| compound | symmetry | functional | remark | formation energy per atom [eV atom⁻¹] |
|---|---|---|---|---|
| Ag2GaO4 | #88 | DFT-PBEsol | - | -0.59 |
| SrAgSn | Imm2 | DFT-PBEsol | - | -0.56 |
| MoCu2 | #166 | DFT-HSE06 | - | 0.34 |
| Cu3Sn2 | C2/m | DFT-HSE06 | doubtful: it includes the strain energy of another functional's geometry | 0.09 |
| SrPbCu2Sb2 | #164 | BEEF-vdW | - | -0.33 |
| LaTaO4 | Cmc21 | DFT (LDA) | doubtful: it includes the strain energy of another functional's geometry | -3.62 |
| Sc3GaO | #194 | MACE-MPA-0 (machine-learned potential) | - | -1.56 |
| HfPdCuSi2 | I-4m2 | r2SCAN+rVV10 | - | -0.61 |